Calculations on the manganese iron ruthenium arsenide Mn$_3$FeRu$_2$As$_3$ (Amm2) with PBE+rVV10L (remark: doubtful: it includes the strain energy of another functional's geometry) yield a formation energy of -0.19 eV/atom.
With PBE+D3(BJ), we obtain for an atomically thin sheet of gallium(II) sulfide (GaS) (P-6m2) (4-layer-thick film) an electron effective mass of 0.46 m_e.
With SevenNet-0 (machine-learned potential), we obtain for intermetallic RbSrAu$_{10}$ (P6/mmm) a bulk modulus of 77 GPa.
With optB88-vdW, we obtain for $\mathrm{Bi_{Mo}}$ in molybdenum niobium selenide MoNbSe$_4$ (P-6m2) (1 out of 4) (remark: doubtful) a density of states within about 0.4 eV of the Fermi level of 0.598 states/eV per atom.
Calculations on ordered ZnSe$_{0.25}$S$_{0.75}$ (P-43m) with r2SCANh (remark: doubtful: it includes the strain energy of another functional's geometry) yield an energy of mixing from ZnS and ZnSe in the F-43m structure of 5.360 meV/atom.
Calculations on the (11-20) surface of Mg$_2$PBr (R3m) (16.9 Å thin film) with PBE yield a surface energy of 0.34 J/m2.
With RPBE, we obtain for neutral $\mathrm{Si_{i}}$ in cobalt nickel silicide Co$_3$NiSi$_8$ (Pmmm) (cell size N$_{atoms}$ = 24) a density of states within about 0.4 eV of the Fermi level of 0.196 states/eV per atom.
With PBEsol, we obtain for the titanium niobium hydride TiNbH$_4$ (R-3m) a lattice constant a of 3.149 Å and a lattice constant c of 15.40 Å.